LiReO4 (lithium perrhenate) [#186]
functional: r²SCAN
K_0: 23 GPa

CsTl2Fe3O6 [#4]
functional: r2SCAN+rVV10, by a search for non-collinear orders
net magnetic moment (non-collinear calculation): 0.00 μB per formula unit

PdTiO4 [#13]
functional: r2SCANh
cell volume per atom: 10.3 Å³/atom

Co4NiIr5 [R3m]
functional: r²SCAN
cell volume per atom: 12.8 Å³/atom

Cu3MnGa2Se6 [#43]
functional: r²SCAN
maximum atomic magnetic moment μ_max: 4.10 μ_B
magnetization: 0.18 T
magnitude of the spin polarisation of the Fermi-level density of states: 98 %
energy by which FM order is favored over the best competing order: 30 meV per magnetic atom

AlNbMoO7 [#76]
functional: r2SCAN+rVV10
cell volume per atom: 11.4 Å³/atom

K2LiSb3O9 [#34]
functional: r²SCAN
magnetic moment: 0.00 μB/atom

Mn2HfF12 [#148]
functional: r2SCAN+U
theoretical density: 4.08 g/cm^3
decomposition energy ΔE_d (compound minus competing phases): 59 meV atom⁻¹

Sc9B [#166]
functional: r²SCAN
enthalpy of formation: -0.01 eV atom⁻¹

V5B6 [Cmmm]
functional: r2SCAN+DMFT at 600 K with a fixed double counting
proportion of states on the magnetic ions at the poorer edge of the DMFT band gap, defined as 0 if the gap is absent or set by a broad band: 0.00 %

Mg2Cr5C3 [#11]
functional: r²SCAN
maximum atomic magnetic moment μ_max: 2.16 μ_B
magnetization: 0.00 T
magnitude of the spin polarisation of the Fermi-level density of states: 0.00 %

BaPd6TiSe2S6 (10-11) surface [#148]
functional: r²SCAN
surface energy γ: 0.46 J m-2